Computed values

The reaction Si-N + CH3OH → Si-OCH3 + H-N of one molecule with one Si-N bond in hydrogenated amorphous silicon carbonitride (a-SiCN:H, 39 at.% H, Si36N22C28H54 cell) (one representative 1.72 Å bond, attacked Si coordinated by 2 N and 2 C, leaving N by 3 Si at 113° and 121° to that bond) was studied in r2SCAN+rVV10 (remark: this method missed its lab check on reaction energies; the glass is a bond-switching model; the attacked bond doesn't fully break), where its reaction free energy ΔG (T = 25 °C, p = 1 bar for each gas) equals 1.85 eV, its reaction free energy ΔG (T = 400 °C, p = 1 bar for each gas) equals 2.57 eV and its reaction free energy ΔG (T = 900 °C, p = 1 bar for each gas) equals 3.47 eV.

The reaction P=O + NH3 → P(NH2)-OH of one molecule with one P=O bond in amorphous Si28B6P4O75 (BPSG, 3 B : 2 P : 14 Si) (one typical 1.45 Å bond, attacked P center with r_P–O = 1.45/1.56/1.56/1.58 Å, O of P=O coordinated by 1 P) was studied in r2SCAN+rVV10 (remark: this method missed its lab check on reaction energies; the glass is a bond-switching model), where its reaction free energy ΔG (T = 25 °C, p = 1 bar for each gas) equals 1.26 eV, its reaction free energy ΔG (T = 400 °C, p = 1 bar for each gas) equals 1.91 eV and its reaction free energy ΔG (T = 900 °C, p = 1 bar for each gas) equals 2.73 eV.

The reaction Si-C + H2 → Si-H + H-C of one molecule with one Si-C bond in amorphous Si40C44H60 (SiC:H, [H] = 42 at.%) (at one 1.94 Å bond picked for a low transition state, with the attacked Si bonded to 3 C and 1 Si, and the leaving C to 1 H and 3 Si at angles of 105°, 111° and 112° to the bond) was studied in r2SCAN+rVV10 (remark: this method missed its lab check on reaction energies; the glass is a bond-switching model), where its reaction free energy ΔG (T = 25 °C, p = 1 bar for each gas) equals 0.43 eV, its reaction free energy ΔG (T = 400 °C, p = 1 bar for each gas) equals 0.94 eV and its reaction free energy ΔG (T = 900 °C, p = 1 bar for each gas) equals 1.64 eV.

The reaction B-N + H2 → B-H + H-N of one molecule with one B-N bond in amorphous SiBCN network in which 8% of the atoms are hydrogen (simulation cell Si28B24N54C8H10) (at one 1.44 Å bond picked for a low product, with the attacked B bonded to 2 N and 1 C, and the leaving N to 1 H and 2 B at angles of 104° and 114° to the bond) was studied in r2SCAN+rVV10 (remark: this method missed its lab check on reaction energies; the glass is a bond-switching model; this glass's gap and easiest reactions may be those of defects), where its reaction free energy ΔG (T = 25 °C, p = 1 bar for each gas) equals -1.00 eV, its reaction free energy ΔG (T = 400 °C, p = 1 bar for each gas) equals -0.57 eV and its reaction free energy ΔG (T = 900 °C, p = 1 bar for each gas) equals 0.01 eV.

The reaction Si-N + NH3 → Si-NH2 + H-N of one molecule with one Si-N bond in a-Si2N2O (one scissile bond of 1.79 Å selected for a low-lying transition state, with 4 N around the target Si and 3 Si around the leaving N, whose other bonds are at 93° and 156° to it) was studied in r2SCAN+rVV10 (remark: this method missed its lab check on reaction energies; a learned potential made the glass), where its reaction free energy ΔG (T = 25 °C, p = 1 bar for each gas) equals -0.06 eV, its reaction free energy ΔG (T = 400 °C, p = 1 bar for each gas) equals 0.54 eV and its reaction free energy ΔG (T = 900 °C, p = 1 bar for each gas) equals 1.30 eV.

Within r2SCAN+rVV10, the reaction Si-H + HF → Si-F + H2 of one molecule with one Si-H bond in a-Si:H with C_H = 10 at.% (simulation cell: H12Si108) (cleaving one typical 1.5 Å bond, attacked Si center with r_Si–H = 1.50 Å and r_Si–Si = 2.30/2.30/2.36 Å, leaving H coordinated by 1 Si) (remark: this method missed its lab check on reaction energies; a learned potential made the glass; some cells of the glass have a lower form) is found to have a Gibbs free energy of reaction at 25 °C with the byproduct released to the gas phase and each gas at 1 bar of -1.03 eV, a Gibbs free energy of reaction at 400 °C with the byproduct released to the gas phase and each gas at 1 bar of -0.96 eV and a Gibbs free energy of reaction at 900 °C with the byproduct released to the gas phase and each gas at 1 bar of -0.89 eV.

Within r2SCAN+rVV10, the reaction Al-O + CH3OH → Al-OCH3 + H-O of one molecule with one Al-O bond in amorphous Al2O3 (at one 1.73 Å bond picked for a low transition state, with the attacked Al bonded to 4 O, and the leaving O to 3 Al at angles of 127° and 134° to the bond) (remark: this method missed its lab check on reaction energies; a learned potential made the glass; other bonds change too; the search is unsure in glasses with a metal; the attacked bond doesn't fully break; includes a lasting rearrangement of the glass) is found to have a reaction free energy ΔG (T = 25 °C, p = 1 bar for each gas) of 1.37 eV, a reaction free energy ΔG (T = 400 °C, p = 1 bar for each gas) of 2.13 eV and a reaction free energy ΔG (T = 900 °C, p = 1 bar for each gas) of 3.10 eV.

The reaction Si-H + NH3 → Si-NH2 + H2 of one molecule with one Si-H bond in hydrogenated amorphous silicon carbonitride (SiCN:H) with 21% H (modelled as Si46N32C26H28) (at one 1.47 Å bond picked as typical, with the attacked Si bonded to 1 H, 2 N and 1 C, and the leaving H to 1 Si) was studied in r2SCAN+rVV10 (remark: this method missed its lab check on reaction energies; the glass is a bond-switching model; this glass's gap and easiest reactions may be those of defects), where its Gibbs free energy of reaction at 25 °C with the byproduct released to the gas phase and each gas at 1 bar equals 0.07 eV, its Gibbs free energy of reaction at 400 °C with the byproduct released to the gas phase and each gas at 1 bar equals 0.22 eV and its Gibbs free energy of reaction at 900 °C with the byproduct released to the gas phase and each gas at 1 bar equals 0.37 eV.

Within r2SCAN+rVV10, the reaction Si-CH3 + H2 → Si-H + CH4 of one molecule with one Si-CH3 bond in porous OSG (SiCOH) network of composition Si27C18O45H54 with three Si atoms for every two methyl groups (one bond chosen as representative, 1.83 Å long, coordination 3 O + 1 C at the attacked Si and 3 H + 1 Si at the leaving C, angles to the bond at that C 110°, 110°, 112°) (remark: this method missed its lab check on reaction energies; the glass is a bond-switching model) is found to have a Gibbs free energy of reaction at 25 °C with the byproduct released to the gas phase and each gas at 1 bar of 0.04 eV, a Gibbs free energy of reaction at 400 °C with the byproduct released to the gas phase and each gas at 1 bar of 0.00 eV and a Gibbs free energy of reaction at 900 °C with the byproduct released to the gas phase and each gas at 1 bar of 0.02 eV.

Within r2SCAN+rVV10, the reaction Si-H + H2 → Si-H + H2 of one molecule with one Si-H bond in hydrogenated amorphous silicon nitride (a-SiN:H, 20 at.% H, Si44N62H26 supercell) (local environment of one 1.48 Å bond selected for an energetically low transition state: target Si linked to 1 H and 3 N, outgoing H to 1 Si) (remark: this method missed its lab check on reaction energies; the glass is a bond-switching model; an exchange, so it measures only a rearrangement of the glass) is found to have a Gibbs free energy of reaction at 25 °C with the byproduct released to the gas phase and each gas at 1 bar of 0.00 eV, a Gibbs free energy of reaction at 400 °C with the byproduct released to the gas phase and each gas at 1 bar of 0.00 eV and a Gibbs free energy of reaction at 900 °C with the byproduct released to the gas phase and each gas at 1 bar of 0.00 eV.

Within r2SCAN+rVV10, the reaction Si-O + HF → Si-F + H-O of one molecule with one Si-O bond in organosilicate glass (SiCOH) with 25% of the bridging O atoms replaced by CH2 (Si32C16O48H32 supercell) (attack on Si bonded to 4 O, cleaving one typical 1.63 Å bond to O that bridges 2 Si at 128°) (remark: this method missed its lab check on reaction energies; the glass is a bond-switching model) is found to have a reaction free energy ΔG (T = 25 °C, p = 1 bar for each gas) of 0.85 eV, a reaction free energy ΔG (T = 400 °C, p = 1 bar for each gas) of 1.41 eV and a reaction free energy ΔG (T = 900 °C, p = 1 bar for each gas) of 2.14 eV.

Within r2SCAN+rVV10, the reaction Si-O + NH3 → Si-NH2 + H-O of one molecule with one Si-O bond in P2O5-SiO2 glass with an atomic ratio Si:P of 8:1 (model composition Si32P4O74) (at one 1.63 Å bond picked for a low transition state and for a low product, with the attacked Si bonded to 4 O, and the leaving O to 1 P and 1 Si at an angle of 155° to the bond) (remark: this method missed its lab check on reaction energies; the glass is a bond-switching model) is found to have a reaction free energy ΔG (T = 25 °C, p = 1 bar for each gas) of 0.22 eV, a reaction free energy ΔG (T = 400 °C, p = 1 bar for each gas) of 0.84 eV and a reaction free energy ΔG (T = 900 °C, p = 1 bar for each gas) of 1.61 eV.